1T-titanium(IV) selenide in P3̄m1 | r²SCAN | shear modulus 19 GPa | Young's modulus 46 GPa
ilmenite-type sodium metaniobate | r²SCAN | shear modulus 44 GPa | Young's modulus 112 GPa
Ir₃Ge₇ in Im3̄m | GGA-PBEsol | shear modulus 96 GPa | Young's modulus 241 GPa
TaBa₂N₃ in C2/c | r²SCAN | shear modulus 31 GPa | Young's modulus 81 GPa
monoclinic zinc diarsenide | r2SCAN+rVV10 | shear modulus 35 GPa | Young's modulus 88 GPa
Zn₅Ag in P6̄2m | r2SCAN+rVV10 | shear modulus 61 GPa | Young's modulus 154 GPa
NaInSn2 in P212121 | r²SCAN | shear modulus 20 GPa | Young's modulus 51 GPa
CoY₄Ge₈ in Pmm2 | r²SCAN | shear modulus 54 GPa | Young's modulus 132 GPa
Ti₃Sc₅N₈ in R3̄m | r²SCAN | shear modulus 189 GPa | Young's modulus 450 GPa
Hg5Te4Se in I-4 | r2SCAN+rVV10 | shear modulus 13 GPa | Young's modulus 36 GPa
Ti4GeSi7 in I212121 | r²SCAN | shear modulus 118 GPa | Young's modulus 279 GPa
Zr8C4O3 in R-3m | r²SCAN | shear modulus 118 GPa | Young's modulus 294 GPa
Tl₃TaSe₄ (thallium tantalum selenide) in I4̄3m | r2SCAN+rVV10 | shear modulus 8 GPa | Young's modulus 21 GPa
ScZrGe4 in Amm2 | r²SCAN | shear modulus 73 GPa | Young's modulus 176 GPa
TiY₂N₃ in I4/mmm | r²SCAN | shear modulus 137 GPa | Young's modulus 327 GPa
Ag₂Sr₅O₈ in I4/mmm | r²SCAN | shear modulus 40 GPa | Young's modulus 106 GPa
Tl2Ag2SnTe4 in Fmm2 | r²SCAN | shear modulus 11 GPa | Young's modulus 29 GPa
Tl₄Mg₇La₃ in C2/m | r²SCAN | shear modulus 30 GPa | Young's modulus 74 GPa
PdRe₂Ti₃ in P4/mmm | r²SCAN | shear modulus 86 GPa | Young's modulus 227 GPa
Ag₂SbTe₃ in Immm | r2SCAN+rVV10 | shear modulus 23 GPa | Young's modulus 62 GPa
HfVP in Pnma | r²SCAN | shear modulus 122 GPa | Young's modulus 303 GPa
Ni₃YSi₂ in Imma | r²SCAN | shear modulus 77 GPa | Young's modulus 199 GPa
Ce₂Cs₂Te₅ in Cmce | r2SCAN+rVV10 | shear modulus 11 GPa | Young's modulus 30 GPa
TaLi₈O₆ in P1̄ | r²SCAN | shear modulus 65 GPa | Young's modulus 162 GPa